Simulation summary

formula; system; theory; remark; min. Hf-O bond distance [angstrom]; d_max(Hf–O) [angstrom]; r(Hf_surf–N_ads) [angstrom]
monoclinic HfO2(001) hydroxylated to 7.6 bridged OH groups/nm²; "surface Hf atom (bonded to 6 O, and to N of the adsorbate; 0.9 Å below the adsorbate-free surface's top heavy atom) beside the adsorbed product of the step O-H* + Hf(NEtMe)4 → O-Hf(NEtMe)3* + HNEtMe, surface coverage 0.95 nm⁻²"; r²SCAN+rVV10; the product may have lower forms; 2.01; 2.47; 2.44